Calculated properties

We ran PBEsol on orthorhombic FePtCu(010) surface in Imm2 (9.1 Å thin film) and found that its surface energy is 2.37 J/m².